Simulation summary

vdW-DF3-opt1 gives Ge2AsPSe2 in P-1 a formation energy referenced to the C2/m phases of GeAsSe and GePSe of 4.374 meV atom⁻¹.